We ran ωB97X-D3(BJ) on gaseous GaMe(NMe2)2 (name: bis(dimethylamido)(methyl)gallium) and found that its zero-point vibrational energy (ZPVE) is 5.470 eV.